First-principles data

Within LDA, a Cd atom occupying a Na lattice site (Cd_Na) (site 1 of 3) in orthorhombic Na4TiP2O9 (Cmme, #67) (1 in 8) is found to have a net μ_spin per cell of 0.906 Bohr magnetons and a maximum local spin moment of 0.408 Bohr magnetons.

Within PBE0, a neutral K vacancy (V_K) in tetragonal ordered KTa0.5Nb0.5O3 (P4/mmm, #123) (30-atom cell) (remark: doubtful) is found to have a net μ_spin per cell of 0.500 Bohr magnetons and a maximum local spin moment of 0.047 Bohr magnetons.

Neutral antisite vanadium on the Ta sublattice in trirutile Ta2VO6 (36-atom cell) was studied in PBE, where its net μ_spin per cell equals 12 Bohr magnetons and its maximum local spin moment equals 2.143 Bohr magnetons.

A neutral Mg vacancy in Mg3CdO4 (Pm-3m) (32-atom cell) was studied in PBEsol, where its net μ_spin per cell equals 0.068 Bohr magnetons and its maximum local spin moment equals 0.004 Bohr magnetons.

Within PBE, Al substituting for Ge in SnGeSiN4 (Imma) (1 in 4) (remark: doubtful: the moment doesn't fit the electron count, so bands are partly filled on this k-mesh) is found to have a net μ_spin per cell of 0.783 Bohr magnetons and a maximum local spin moment of 0.067 Bohr magnetons.

A C atom occupying a N lattice site (C_N) (next to 1 Al and 5 Sc) in tetragonal ordered Sc0.75Al0.25N (I4/mmm, #139) (1 in 16) was studied in PBE (remark: doubtful), where its net μ_spin per cell equals 0.461 Bohr magnetons and its maximum local spin moment equals 0.109 Bohr magnetons.

Within r²SCAN+rVV10, a neutral W self-interstitial (W_i) in monoclinic ordered WS1.75Se0.25 (Cm, #8) (24-atom cell) is found to have a net μ_spin per cell of 0.067 Bohr magnetons and a maximum local spin moment of 0.023 Bohr magnetons.

A neutral Si vacancy (V_Si) (site 6 of 7) in orthorhombic GeSi11 (Pmm2, #25) (24-atom cell) was studied in PBEsol (remark: doubtful), where its net μ_spin per cell equals 0.173 Bohr magnetons and its maximum local spin moment equals 0.017 Bohr magnetons.